Relaxed structures from a DFT study of V at the Σ5 (210)[001] symmetric tilt grain boundary in bcc Mo

They can include metastable forms and reference structures, such as a clean host or a free molecule. Learned potentials proposed many of the starting structures, and made any amorphous part.

A periodic cell (Mo145V), relaxed in r2SCAN with the first 21 atoms held:
146
Lattice="12.6031 0 0 0 7.0453 0 0 0 26.1918" pbc="T T T"
Mo 9.452 1.679 0
Mo 4.401 1.765 0.131
Mo 6.965 1.769 0.29
Mo 2.405 4.184 1.033
Mo 5.536 4.225 1.046
Mo 8.645 4.182 1.039
Mo 11.814 4.15 1.012
Mo 0.781 6.439 1.406
Mo 10.29 6.401 1.434
Mo 7.126 6.347 1.508
Mo 3.927 6.376 1.476
Mo 11.779 6.347 24.684
Mo 2.375 6.376 24.716
Mo 5.52 6.439 24.786
Mo 8.614 6.401 24.758
Mo 0.765 4.225 25.146
Mo 3.897 4.184 25.158
Mo 7.091 4.15 25.18
Mo 10.26 4.182 25.152
Mo 11.94 1.769 25.902
Mo 1.901 1.765 26.061
Mo 11.822 1.421 2.28
Mo 2.433 1.41 2.371
Mo 5.536 1.389 2.487
Mo 8.666 1.395 2.455
Mo 0.817 3.528 3.03
Mo 10.246 3.529 3.044
Mo 3.98 3.538 3.073
Mo 7.1 3.531 3.092
Mo 2.385 5.667 3.701
Mo 5.535 5.658 3.749
Mo 8.688 5.657 3.728
Mo 11.842 5.668 3.669
Mo 0.807 0.696 4.406
Mo 10.271 0.693 4.426
Mo 3.954 0.7 4.453
Mo 7.111 0.699 4.471
Mo 2.385 2.836 5.141
Mo 11.838 2.833 5.116
Mo 5.534 2.841 5.203
Mo 8.686 2.835 5.178
Mo 0.812 4.939 5.815
Mo 10.264 4.937 5.829
Mo 3.962 4.947 5.852
Mo 7.112 4.947 5.867
Mo 2.387 0.007 6.539
Mo 11.842 0.003 6.518
Mo 5.534 0.007 6.593
Mo 8.691 0.004 6.57
Mo 0.811 2.109 7.236
Mo 3.959 2.116 7.277
Mo 7.11 2.118 7.29
Mo 10.264 2.107 7.256
Mo 2.388 4.225 7.937
Mo 11.843 4.218 7.905
Mo 5.538 4.226 7.99
Mo 8.692 4.22 7.963
Mo 0.821 6.355 8.638
Mo 3.958 6.36 8.685
Mo 7.112 6.36 8.695
Mo 10.261 6.354 8.655
Mo 2.388 1.388 9.387
Mo 5.536 1.396 9.434
Mo 8.688 1.393 9.404
Mo 11.842 1.4 9.355
Mo 0.808 3.539 10.005
Mo 10.286 3.517 10.032
Mo 3.934 3.548 10.056
Mo 7.117 3.532 10.073
V 2.378 5.662 10.61
Mo 11.859 5.669 10.622
Mo 8.746 5.648 10.734
Mo 5.509 5.644 10.807
Mo 0.861 0.682 11.573
Mo 3.997 0.656 11.642
Mo 10.239 0.671 11.627
Mo 7.09 0.616 11.691
Mo 11.848 2.814 12.046
Mo 2.347 2.894 12.056
Mo 5.507 2.915 12.084
Mo 8.709 2.869 12.063
Mo 0.717 5.273 12.768
Mo 10.747 5.274 12.982
Mo 3.189 5.4 12.994
Mo 8.247 5.284 13.239
Mo 5.676 5.296 13.363
Mo 7.068 2.829 14.137
Mo 0.783 2.897 14.1
Mo 3.953 2.878 14.126
Mo 10.198 2.858 14.129
Mo 2.312 0.641 14.515
Mo 11.822 0.611 14.502
Mo 5.473 0.706 14.592
Mo 8.672 0.676 14.567
Mo 0.767 5.624 15.349
Mo 10.171 5.641 15.469
Mo 3.926 5.653 15.508
Mo 7.065 5.663 15.575
Mo 2.351 3.519 16.129
Mo 11.782 3.519 16.122
Mo 5.5 3.525 16.176
Mo 8.621 3.514 16.165
Mo 0.759 1.377 16.75
Mo 3.913 1.393 16.809
Mo 7.064 1.395 16.834
Mo 10.215 1.382 16.794
Mo 2.333 6.356 17.503
Mo 8.645 6.352 17.542
Mo 11.797 6.353 17.494
Mo 5.486 6.354 17.55
Mo 0.765 4.217 18.197
Mo 10.217 4.215 18.232
Mo 3.915 4.219 18.254
Mo 7.065 4.212 18.288
Mo 2.34 2.113 18.913
Mo 8.639 2.106 18.941
Mo 11.791 2.11 18.904
Mo 5.489 2.107 18.951
Mo 0.767 0.002 19.598
Mo 3.914 0.004 19.649
Mo 10.216 0 19.628
Mo 7.065 0.001 19.677
Mo 2.342 4.945 20.338
Mo 11.795 4.943 20.324
Mo 5.492 4.938 20.374
Mo 8.643 4.937 20.363
Mo 0.765 2.837 20.989
Mo 3.913 2.835 21.046
Mo 10.216 2.834 21.017
Mo 7.064 2.832 21.079
Mo 2.347 0.698 21.739
Mo 11.794 0.696 21.721
Mo 5.492 0.695 21.784
Mo 8.633 0.693 21.767
Mo 0.769 5.656 22.444
Mo 3.918 5.664 22.489
Mo 7.066 5.669 22.526
Mo 10.219 5.657 22.466
Mo 2.325 3.536 23.119
Mo 8.661 3.529 23.147
Mo 11.81 3.529 23.099
Mo 5.487 3.527 23.161
Mo 0.765 1.387 23.707
Mo 10.239 1.397 23.738
Mo 3.868 1.408 23.818
Mo 7.079 1.422 23.916

A periodic cell (Mo145V), relaxed in r2SCAN with the first 21 atoms held:
146
Lattice="12.6031 0 0 0 7.0453 0 0 0 26.1918" pbc="T T T"
Mo 9.452 1.679 0
Mo 4.401 1.765 0.131
Mo 6.965 1.769 0.29
Mo 2.405 4.184 1.033
Mo 5.536 4.225 1.046
Mo 8.645 4.182 1.039
Mo 11.814 4.15 1.012
Mo 0.781 6.439 1.406
Mo 10.29 6.401 1.434
Mo 7.126 6.347 1.508
Mo 3.927 6.376 1.476
Mo 11.779 6.347 24.684
Mo 2.375 6.376 24.716
Mo 5.52 6.439 24.786
Mo 8.614 6.401 24.758
Mo 0.765 4.225 25.146
Mo 3.897 4.184 25.158
Mo 7.091 4.15 25.18
Mo 10.26 4.182 25.152
Mo 11.94 1.769 25.902
Mo 1.901 1.765 26.061
Mo 11.818 1.42 2.279
Mo 2.425 1.411 2.374
Mo 5.527 1.389 2.486
Mo 8.659 1.395 2.453
Mo 0.811 3.53 3.033
Mo 10.24 3.527 3.043
Mo 3.971 3.539 3.075
Mo 7.091 3.53 3.091
Mo 2.374 5.668 3.707
Mo 5.523 5.659 3.749
Mo 8.678 5.656 3.721
Mo 11.831 5.667 3.669
Mo 0.797 0.697 4.41
Mo 10.261 0.691 4.424
Mo 3.942 0.7 4.455
Mo 7.098 0.698 4.468
Mo 11.824 2.83 5.116
Mo 2.37 2.836 5.152
Mo 5.517 2.84 5.202
Mo 8.671 2.835 5.168
Mo 0.797 4.937 5.822
Mo 10.249 4.938 5.823
Mo 3.942 4.946 5.856
Mo 7.092 4.946 5.863
Mo 11.822 0.001 6.52
Mo 2.365 0.004 6.554
Mo 5.512 0.006 6.593
Mo 8.669 0.005 6.554
Mo 0.79 2.107 7.248
Mo 10.244 2.106 7.243
Mo 3.937 2.118 7.283
Mo 7.089 2.115 7.284
Mo 8.666 4.224 7.948
Mo 11.818 4.213 7.905
Mo 2.362 4.218 7.954
Mo 5.514 4.225 7.989
Mo 0.79 6.352 8.649
Mo 10.228 6.354 8.644
Mo 3.936 6.357 8.69
Mo 7.09 6.361 8.691
Mo 2.358 1.389 9.396
Mo 5.507 1.397 9.433
Mo 8.658 1.389 9.394
Mo 11.809 1.396 9.357
Mo 0.756 3.514 10.028
Mo 10.232 3.537 10.009
Mo 3.926 3.529 10.068
Mo 7.109 3.547 10.06
V 8.667 5.663 10.618
Mo 11.791 5.664 10.62
Mo 2.303 5.643 10.734
Mo 5.543 5.645 10.802
Mo 0.803 0.67 11.626
Mo 7.043 0.655 11.646
Mo 10.186 0.679 11.578
Mo 3.945 0.612 11.685
Mo 11.792 2.817 12.048
Mo 2.329 2.871 12.058
Mo 5.53 2.913 12.085
Mo 8.689 2.883 12.061
Mo 10.309 5.265 12.772
Mo 0.271 5.295 12.985
Mo 7.828 5.382 12.994
Mo 2.763 5.282 13.246
Mo 5.338 5.295 13.355
Mo 3.955 2.826 14.134
Mo 0.825 2.862 14.122
Mo 7.069 2.87 14.131
Mo 10.24 2.89 14.105
Mo 8.705 0.634 14.522
Mo 11.798 0.612 14.504
Mo 2.344 0.676 14.558
Mo 5.546 0.7 14.591
Mo 10.246 5.619 15.353
Mo 0.84 5.641 15.471
Mo 7.089 5.647 15.508
Mo 3.952 5.661 15.572
Mo 8.66 3.512 16.138
Mo 11.831 3.518 16.123
Mo 2.39 3.514 16.158
Mo 5.51 3.521 16.176
Mo 0.79 1.383 16.786
Mo 3.946 1.393 16.828
Mo 7.098 1.386 16.816
Mo 10.246 1.371 16.757
Mo 5.528 6.35 17.55
Mo 8.675 6.349 17.512
Mo 2.364 6.352 17.533
Mo 11.813 6.351 17.496
Mo 0.791 4.213 18.226
Mo 10.243 4.213 18.204
Mo 3.948 4.211 18.279
Mo 7.098 4.214 18.263
Mo 2.365 2.105 18.931
Mo 8.663 2.107 18.924
Mo 11.81 2.109 18.904
Mo 5.52 2.104 18.952
Mo 0.783 0 19.618
Mo 10.232 7.043 19.607
Mo 7.095 0 19.666
Mo 3.944 7.044 19.661
Mo 11.808 4.941 20.325
Mo 2.362 4.94 20.351
Mo 5.518 4.935 20.374
Mo 8.663 4.937 20.351
Mo 0.778 2.834 21.001
Mo 10.23 2.833 21.006
Mo 3.935 2.831 21.057
Mo 7.085 2.831 21.069
Mo 2.363 0.693 21.749
Mo 11.804 0.695 21.721
Mo 5.512 0.693 21.784
Mo 8.649 0.693 21.757
Mo 0.779 5.654 22.451
Mo 3.935 5.661 22.496
Mo 7.082 5.669 22.52
Mo 10.229 5.657 22.459
Mo 2.334 3.533 23.125
Mo 8.67 3.53 23.14
Mo 11.817 3.528 23.099
Mo 5.499 3.526 23.161
Mo 0.771 1.387 23.709
Mo 10.244 1.395 23.736
Mo 3.877 1.406 23.823
Mo 7.09 1.422 23.912

A periodic cell (Mo145V), relaxed in r2SCAN with the first 21 atoms held:
146
Lattice="12.6031 0 0 0 7.0453 0 0 0 26.1918" pbc="T T T"
Mo 9.452 1.679 0
Mo 4.401 1.765 0.131
Mo 6.965 1.769 0.29
Mo 2.405 4.184 1.033
Mo 5.536 4.225 1.046
Mo 8.645 4.182 1.039
Mo 11.814 4.15 1.012
Mo 0.781 6.439 1.406
Mo 10.29 6.401 1.434
Mo 7.126 6.347 1.508
Mo 3.927 6.376 1.476
Mo 11.779 6.347 24.684
Mo 2.375 6.376 24.716
Mo 5.52 6.439 24.786
Mo 8.614 6.401 24.758
Mo 0.765 4.225 25.146
Mo 3.897 4.184 25.158
Mo 7.091 4.15 25.18
Mo 10.26 4.182 25.152
Mo 11.94 1.769 25.902
Mo 1.901 1.765 26.061
Mo 11.82 1.42 2.278
Mo 2.431 1.409 2.372
Mo 5.533 1.388 2.487
Mo 8.663 1.393 2.456
Mo 0.815 3.527 3.031
Mo 10.244 3.527 3.045
Mo 3.978 3.536 3.072
Mo 7.097 3.529 3.091
Mo 2.381 5.664 3.705
Mo 5.533 5.656 3.747
Mo 8.686 5.655 3.73
Mo 11.838 5.667 3.666
Mo 0.803 0.694 4.407
Mo 10.268 0.69 4.427
Mo 3.951 0.697 4.451
Mo 7.108 0.696 4.471
Mo 2.379 2.832 5.143
Mo 11.832 2.831 5.114
Mo 5.53 2.838 5.203
Mo 8.682 2.832 5.177
Mo 0.806 4.936 5.816
Mo 10.259 4.934 5.829
Mo 3.956 4.943 5.852
Mo 7.108 4.943 5.867
Mo 2.377 0.001 6.544
Mo 11.833 0.001 6.515
Mo 5.529 0.003 6.593
Mo 8.687 0 6.57
Mo 0.802 2.105 7.237
Mo 3.951 2.111 7.276
Mo 7.106 2.113 7.289
Mo 10.258 2.103 7.255
Mo 2.379 4.216 7.93
Mo 11.833 4.216 7.914
Mo 5.532 4.218 7.992
Mo 8.685 4.217 7.96
Mo 0.791 6.35 8.642
Mo 10.266 6.349 8.662
Mo 3.96 6.355 8.678
Mo 7.105 6.355 8.694
Mo 2.374 1.395 9.376
Mo 5.529 1.383 9.437
Mo 8.682 1.393 9.399
Mo 11.829 1.384 9.367
Mo 0.776 3.536 10.007
Mo 10.282 3.532 10.027
Mo 3.933 3.52 10.056
Mo 7.113 3.524 10.071
Mo 2.339 5.655 10.65
V 11.825 5.661 10.59
Mo 8.741 5.649 10.715
Mo 5.518 5.63 10.824
Mo 0.799 0.684 11.576
Mo 10.231 0.666 11.604
Mo 3.979 0.64 11.667
Mo 7.078 0.613 11.69
Mo 11.832 2.842 12.049
Mo 2.334 2.859 12.052
Mo 5.509 2.894 12.082
Mo 8.709 2.869 12.062
Mo 0.617 5.283 12.774
Mo 10.682 5.297 12.894
Mo 3.115 5.349 13.106
Mo 8.178 5.294 13.208
Mo 5.614 5.275 13.382
Mo 7.068 2.826 14.136
Mo 0.795 2.902 14.101
Mo 3.957 2.857 14.13
Mo 10.204 2.872 14.123
Mo 2.313 0.648 14.529
Mo 11.819 0.605 14.492
Mo 5.484 0.699 14.597
Mo 8.681 0.671 14.562
Mo 0.788 5.629 15.361
Mo 10.183 5.637 15.436
Mo 3.939 5.655 15.545
Mo 7.072 5.66 15.57
Mo 2.362 3.521 16.135
Mo 11.793 3.52 16.117
Mo 5.507 3.518 16.181
Mo 8.63 3.515 16.157
Mo 0.768 1.38 16.753
Mo 3.921 1.391 16.817
Mo 7.072 1.391 16.834
Mo 10.222 1.382 16.785
Mo 2.336 6.356 17.514
Mo 8.656 6.35 17.533
Mo 11.8 6.353 17.487
Mo 5.498 6.351 17.559
Mo 0.771 4.217 18.199
Mo 10.225 4.216 18.223
Mo 3.923 4.215 18.265
Mo 7.074 4.21 18.287
Mo 2.345 2.112 18.916
Mo 8.646 2.104 18.936
Mo 11.796 2.111 18.902
Mo 5.497 2.104 18.956
Mo 0.77 0.002 19.599
Mo 10.221 0 19.622
Mo 3.92 0.002 19.655
Mo 7.073 -0.001 19.677
Mo 2.346 4.943 20.342
Mo 11.798 4.943 20.322
Mo 5.498 4.935 20.378
Mo 8.649 4.936 20.36
Mo 0.768 2.836 20.99
Mo 10.221 2.834 21.014
Mo 3.918 2.833 21.051
Mo 7.069 2.83 21.079
Mo 2.35 0.697 21.741
Mo 11.797 0.696 21.721
Mo 5.497 0.694 21.786
Mo 8.638 0.692 21.764
Mo 0.771 5.656 22.444
Mo 3.922 5.663 22.492
Mo 7.07 5.668 22.526
Mo 10.221 5.657 22.464
Mo 2.327 3.535 23.12
Mo 8.664 3.529 23.145
Mo 11.812 3.53 23.098
Mo 5.49 3.526 23.162
Mo 0.766 1.387 23.707
Mo 10.24 1.396 23.737
Mo 3.869 1.407 23.82
Mo 7.081 1.421 23.916

A periodic cell (Mo145V), relaxed in r2SCAN with the first 21 atoms held:
146
Lattice="12.6031 0 0 0 7.0453 0 0 0 26.1918" pbc="T T T"
Mo 9.452 1.679 0
Mo 4.401 1.765 0.131
Mo 6.965 1.769 0.29
Mo 2.405 4.184 1.033
Mo 5.536 4.225 1.046
Mo 8.645 4.182 1.039
Mo 11.814 4.15 1.012
Mo 0.781 6.439 1.406
Mo 10.29 6.401 1.434
Mo 7.126 6.347 1.508
Mo 3.927 6.376 1.476
Mo 11.779 6.347 24.684
Mo 2.375 6.376 24.716
Mo 5.52 6.439 24.786
Mo 8.614 6.401 24.758
Mo 0.765 4.225 25.146
Mo 3.897 4.184 25.158
Mo 7.091 4.15 25.18
Mo 10.26 4.182 25.152
Mo 11.94 1.769 25.902
Mo 1.901 1.765 26.061
Mo 11.821 1.419 2.279
Mo 2.432 1.407 2.37
Mo 5.535 1.386 2.486
Mo 8.665 1.392 2.455
Mo 0.816 3.524 3.03
Mo 10.245 3.525 3.046
Mo 3.98 3.533 3.072
Mo 7.099 3.526 3.093
Mo 2.385 5.661 3.701
Mo 5.536 5.653 3.747
Mo 8.687 5.652 3.729
Mo 11.839 5.664 3.667
Mo 0.806 0.69 4.405
Mo 10.27 0.687 4.429
Mo 3.954 0.692 4.452
Mo 7.111 0.692 4.471
Mo 2.383 2.827 5.14
Mo 11.835 2.826 5.115
Mo 5.534 2.833 5.201
Mo 8.684 2.828 5.178
Mo 0.809 4.93 5.817
Mo 10.262 4.929 5.832
Mo 3.961 4.937 5.852
Mo 7.112 4.938 5.869
Mo 2.385 7.04 6.538
Mo 11.835 7.039 6.515
Mo 5.536 7.042 6.591
Mo 8.688 7.039 6.572
Mo 0.807 2.097 7.236
Mo 3.957 2.103 7.274
Mo 7.11 2.104 7.29
Mo 10.261 2.097 7.259
Mo 2.386 4.206 7.926
Mo 11.837 4.206 7.909
Mo 5.538 4.21 7.991
Mo 8.69 4.208 7.969
Mo 0.807 6.343 8.636
Mo 3.967 6.346 8.679
Mo 7.112 6.346 8.704
Mo 10.259 6.342 8.663
Mo 2.383 1.379 9.375
Mo 5.536 1.373 9.438
Mo 8.686 1.378 9.411
Mo 11.835 1.383 9.358
Mo 0.796 3.511 10.011
Mo 10.28 3.507 10.036
Mo 3.941 3.511 10.051
Mo 7.114 3.516 10.071
Mo 11.853 5.653 10.645
Mo 2.358 5.643 10.658
Mo 5.518 5.624 10.823
Mo 8.742 5.635 10.755
Mo 0.82 0.673 11.611
Mo 10.229 0.664 11.632
Mo 3.99 0.646 11.659
Mo 7.09 0.601 11.699
Mo 11.851 2.82 12.05
Mo 2.342 2.855 12.052
Mo 5.508 2.892 12.083
Mo 8.703 2.869 12.069
V 0.715 5.228 12.765
Mo 10.824 5.279 13.01
Mo 3.137 5.348 13.091
Mo 8.287 5.274 13.263
Mo 5.66 5.278 13.376
Mo 7.069 2.824 14.141
Mo 3.958 2.863 14.131
Mo 10.196 2.857 14.131
Mo 0.787 2.958 14.081
Mo 2.312 0.644 14.513
Mo 11.825 0.62 14.495
Mo 5.472 0.699 14.598
Mo 8.671 0.676 14.575
Mo 0.759 5.648 15.302
Mo 3.933 5.661 15.538
Mo 10.177 5.651 15.482
Mo 7.066 5.665 15.576
Mo 2.353 3.537 16.124
Mo 11.785 3.534 16.114
Mo 5.503 3.526 16.18
Mo 8.623 3.52 16.165
Mo 0.762 1.39 16.732
Mo 3.915 1.401 16.816
Mo 7.066 1.398 16.838
Mo 10.217 1.392 16.797
Mo 2.333 6.367 17.507
Mo 8.645 6.357 17.544
Mo 11.796 6.364 17.492
Mo 5.491 6.357 17.558
Mo 0.767 4.231 18.184
Mo 10.219 4.224 18.233
Mo 3.917 4.224 18.261
Mo 7.068 4.216 18.293
Mo 2.34 2.124 18.91
Mo 8.642 2.111 18.943
Mo 11.793 2.121 18.9
Mo 5.489 2.111 18.955
Mo 0.768 0.011 19.593
Mo 10.218 0.007 19.628
Mo 3.914 0.009 19.652
Mo 7.066 0.005 19.681
Mo 11.796 4.949 20.323
Mo 2.341 4.951 20.338
Mo 5.492 4.941 20.378
Mo 8.645 4.942 20.365
Mo 0.765 2.844 20.986
Mo 3.913 2.838 21.047
Mo 10.218 2.839 21.017
Mo 7.065 2.835 21.082
Mo 2.346 0.703 21.738
Mo 11.795 0.702 21.72
Mo 5.493 0.699 21.786
Mo 8.634 0.696 21.768
Mo 0.769 5.66 22.443
Mo 3.918 5.667 22.489
Mo 7.066 5.671 22.528
Mo 10.22 5.661 22.466
Mo 2.325 3.54 23.118
Mo 8.662 3.532 23.147
Mo 11.811 3.533 23.098
Mo 5.487 3.529 23.162
Mo 0.765 1.39 23.706
Mo 10.239 1.399 23.737
Mo 3.867 1.41 23.818
Mo 7.078 1.423 23.917

A periodic cell (Mo145V), relaxed in r2SCAN with the first 21 atoms held:
146
Lattice="12.6031 0 0 0 7.0453 0 0 0 26.1918" pbc="T T T"
Mo 9.452 1.679 0
Mo 4.401 1.765 0.131
Mo 6.965 1.769 0.29
Mo 2.405 4.184 1.033
Mo 5.536 4.225 1.046
Mo 8.645 4.182 1.039
Mo 11.814 4.15 1.012
Mo 0.781 6.439 1.406
Mo 10.29 6.401 1.434
Mo 7.126 6.347 1.508
Mo 3.927 6.376 1.476
Mo 11.779 6.347 24.684
Mo 2.375 6.376 24.716
Mo 5.52 6.439 24.786
Mo 8.614 6.401 24.758
Mo 0.765 4.225 25.146
Mo 3.897 4.184 25.158
Mo 7.091 4.15 25.18
Mo 10.26 4.182 25.152
Mo 11.94 1.769 25.902
Mo 1.901 1.765 26.061
Mo 11.818 1.425 2.283
Mo 2.427 1.409 2.369
Mo 5.536 1.39 2.483
Mo 8.668 1.397 2.457
Mo 0.812 3.531 3.032
Mo 3.978 3.536 3.066
Mo 7.101 3.53 3.091
Mo 10.247 3.534 3.053
Mo 2.38 5.665 3.699
Mo 5.536 5.658 3.737
Mo 8.689 5.659 3.734
Mo 11.836 5.672 3.677
Mo 0.801 0.698 4.408
Mo 3.95 0.697 4.442
Mo 10.269 0.698 4.437
Mo 7.114 0.698 4.468
Mo 2.379 2.834 5.137
Mo 11.833 2.837 5.13
Mo 5.536 2.841 5.186
Mo 8.689 2.837 5.187
Mo 0.803 4.939 5.82
Mo 3.958 4.946 5.839
Mo 10.264 4.942 5.841
Mo 7.118 4.947 5.863
Mo 2.377 0.004 6.535
Mo 11.834 0.006 6.535
Mo 5.54 0.009 6.565
Mo 8.695 0.005 6.586
Mo 0.803 2.109 7.247
Mo 3.957 2.111 7.254
Mo 7.115 2.116 7.285
Mo 10.262 2.117 7.273
Mo 2.382 4.218 7.913
Mo 11.838 4.22 7.939
Mo 5.54 4.227 7.96
Mo 8.692 4.224 7.984
Mo 0.802 6.355 8.646
Mo 3.971 6.359 8.654
Mo 7.112 6.362 8.694
Mo 10.262 6.358 8.678
Mo 2.383 1.401 9.362
Mo 5.54 1.391 9.405
Mo 8.689 1.394 9.429
Mo 11.835 1.392 9.386
Mo 0.829 3.516 10.025
Mo 3.954 3.541 10.017
Mo 7.086 3.549 10.062
Mo 10.267 3.529 10.059
Mo 2.398 5.669 10.62
V 5.523 5.663 10.626
Mo 11.888 5.65 10.715
Mo 8.667 5.641 10.81
Mo 0.782 0.677 11.619
Mo 4.013 0.678 11.588
Mo 10.237 0.618 11.679
Mo 7.147 0.655 11.652
Mo 2.389 2.816 12.049
Mo 5.494 2.902 12.063
Mo 8.661 2.917 12.085
Mo 11.857 2.869 12.056
Mo 3.827 5.274 12.788
Mo 1.244 5.282 12.959
Mo 6.299 5.416 13.012
Mo 11.353 5.287 13.211
Mo 8.787 5.297 13.368
Mo 10.213 2.83 14.133
Mo 0.747 2.862 14.123
Mo 3.934 2.894 14.108
Mo 7.098 2.877 14.127
Mo 2.365 0.607 14.506
Mo 5.459 0.647 14.53
Mo 8.618 0.704 14.587
Mo 11.825 0.671 14.551
Mo 3.926 5.62 15.368
Mo 0.72 5.638 15.454
Mo 7.067 5.651 15.518
Mo 10.211 5.66 15.563
Mo 2.332 3.517 16.127
Mo 5.499 3.511 16.145
Mo 8.645 3.524 16.173
Mo 11.771 3.513 16.152
Mo 0.766 1.381 16.784
Mo 3.911 1.373 16.769
Mo 7.058 1.389 16.817
Mo 10.212 1.393 16.818
Mo 2.346 6.349 17.5
Mo 5.481 6.35 17.522
Mo 8.63 6.353 17.544
Mo 11.798 6.353 17.524
Mo 0.768 4.214 18.221
Mo 3.917 4.213 18.219
Mo 7.059 4.215 18.267
Mo 10.212 4.21 18.266
Mo 2.345 2.109 18.91
Mo 5.486 2.108 18.932
Mo 8.631 2.104 18.945
Mo 11.791 2.104 18.923
Mo 0.775 0 19.616
Mo 3.92 7.044 19.624
Mo 10.209 7.044 19.644
Mo 7.052 0.002 19.668
Mo 2.348 4.941 20.337
Mo 11.796 4.941 20.337
Mo 5.489 4.936 20.361
Mo 8.635 4.938 20.364
Mo 0.769 2.836 20.999
Mo 3.916 2.832 21.032
Mo 10.211 2.832 21.031
Mo 7.058 2.833 21.07
Mo 2.352 0.697 21.737
Mo 11.793 0.692 21.732
Mo 5.49 0.696 21.774
Mo 8.627 0.691 21.769
Mo 0.772 5.655 22.451
Mo 3.92 5.665 22.48
Mo 7.061 5.67 22.521
Mo 10.214 5.654 22.474
Mo 2.328 3.537 23.118
Mo 8.658 3.528 23.148
Mo 11.811 3.526 23.106
Mo 5.486 3.53 23.153
Mo 0.767 1.387 23.708
Mo 10.236 1.395 23.741
Mo 3.87 1.407 23.817
Mo 7.074 1.423 23.913

A periodic cell (Mo145V), relaxed in r2SCAN with the first 21 atoms held:
146
Lattice="12.6031 0 0 0 7.0453 0 0 0 26.1918" pbc="T T T"
Mo 9.452 1.679 0
Mo 4.401 1.765 0.131
Mo 6.965 1.769 0.29
Mo 2.405 4.184 1.033
Mo 5.536 4.225 1.046
Mo 8.645 4.182 1.039
Mo 11.814 4.15 1.012
Mo 0.781 6.439 1.406
Mo 10.29 6.401 1.434
Mo 7.126 6.347 1.508
Mo 3.927 6.376 1.476
Mo 11.779 6.347 24.684
Mo 2.375 6.376 24.716
Mo 5.52 6.439 24.786
Mo 8.614 6.401 24.758
Mo 0.765 4.225 25.146
Mo 3.897 4.184 25.158
Mo 7.091 4.15 25.18
Mo 10.26 4.182 25.152
Mo 11.94 1.769 25.902
Mo 1.901 1.765 26.061
Mo 11.82 1.42 2.278
Mo 2.431 1.409 2.37
Mo 5.534 1.388 2.485
Mo 8.664 1.394 2.454
Mo 0.815 3.527 3.03
Mo 10.245 3.528 3.046
Mo 3.978 3.537 3.074
Mo 7.098 3.529 3.092
Mo 2.383 5.664 3.701
Mo 5.533 5.657 3.746
Mo 8.686 5.655 3.727
Mo 11.839 5.666 3.666
Mo 0.805 0.695 4.406
Mo 10.269 0.69 4.427
Mo 3.952 0.697 4.452
Mo 7.109 0.696 4.471
Mo 2.381 2.833 5.141
Mo 11.834 2.831 5.115
Mo 5.531 2.838 5.201
Mo 8.683 2.832 5.176
Mo 0.808 4.936 5.816
Mo 10.262 4.935 5.832
Mo 3.955 4.943 5.854
Mo 7.109 4.943 5.867
Mo 2.382 0.002 6.536
Mo 11.835 0.001 6.512
Mo 5.531 0.003 6.591
Mo 8.687 0 6.567
Mo 0.805 2.11 7.246
Mo 3.953 2.112 7.274
Mo 7.107 2.113 7.288
Mo 10.26 2.105 7.253
Mo 2.373 4.212 7.934
Mo 11.845 4.21 7.911
Mo 5.532 4.218 7.99
Mo 8.688 4.215 7.961
Mo 0.805 6.344 8.633
Mo 3.96 6.36 8.676
Mo 7.106 6.357 8.694
Mo 10.259 6.355 8.653
Mo 2.372 1.401 9.372
Mo 5.53 1.382 9.435
Mo 8.684 1.386 9.402
Mo 11.841 1.403 9.353
V 0.79 3.522 9.994
Mo 3.919 3.524 10.05
Mo 10.293 3.516 10.025
Mo 7.112 3.524 10.069
Mo 2.349 5.646 10.636
Mo 11.846 5.655 10.609
Mo 8.736 5.644 10.725
Mo 5.515 5.631 10.818
Mo 0.82 0.72 11.566
Mo 10.23 0.672 11.622
Mo 3.983 0.648 11.659
Mo 7.079 0.609 11.69
Mo 11.852 2.834 12.028
Mo 2.321 2.878 12.031
Mo 5.505 2.898 12.077
Mo 8.707 2.868 12.06
Mo 0.666 5.29 12.793
Mo 10.708 5.271 12.962
Mo 3.155 5.354 13.083
Mo 8.211 5.289 13.221
Mo 5.645 5.277 13.377
Mo 7.066 2.825 14.133
Mo 0.787 2.908 14.093
Mo 3.952 2.859 14.123
Mo 10.2 2.854 14.123
Mo 2.309 0.648 14.52
Mo 11.818 0.61 14.496
Mo 5.474 0.701 14.591
Mo 8.674 0.672 14.562
Mo 0.779 5.63 15.361
Mo 10.171 5.639 15.46
Mo 3.936 5.655 15.537
Mo 7.068 5.659 15.575
Mo 2.356 3.521 16.13
Mo 11.786 3.522 16.117
Mo 5.502 3.518 16.178
Mo 8.623 3.511 16.16
Mo 0.762 1.382 16.748
Mo 3.914 1.393 16.813
Mo 7.066 1.391 16.833
Mo 10.218 1.383 16.791
Mo 2.333 6.357 17.512
Mo 8.648 6.35 17.54
Mo 11.796 6.354 17.493
Mo 5.491 6.351 17.557
Mo 0.767 4.217 18.198
Mo 10.219 4.215 18.228
Mo 3.918 4.216 18.261
Mo 7.068 4.209 18.289
Mo 2.341 2.114 18.914
Mo 8.641 2.104 18.939
Mo 11.793 2.112 18.902
Mo 5.491 2.105 18.954
Mo 0.767 0.003 19.598
Mo 10.217 0 19.626
Mo 3.915 0.003 19.654
Mo 7.068 0 19.679
Mo 2.342 4.944 20.341
Mo 11.795 4.943 20.324
Mo 5.494 4.936 20.376
Mo 8.645 4.936 20.363
Mo 0.765 2.837 20.99
Mo 3.915 2.833 21.049
Mo 10.217 2.834 21.016
Mo 7.065 2.83 21.08
Mo 2.347 0.698 21.74
Mo 11.795 0.696 21.721
Mo 5.494 0.694 21.786
Mo 8.634 0.692 21.766
Mo 0.769 5.656 22.444
Mo 3.919 5.663 22.491
Mo 7.067 5.668 22.527
Mo 10.219 5.657 22.466
Mo 2.325 3.536 23.12
Mo 8.662 3.529 23.146
Mo 11.81 3.529 23.099
Mo 5.488 3.526 23.162
Mo 0.765 1.387 23.708
Mo 10.239 1.396 23.738
Mo 3.868 1.407 23.819
Mo 7.079 1.422 23.916
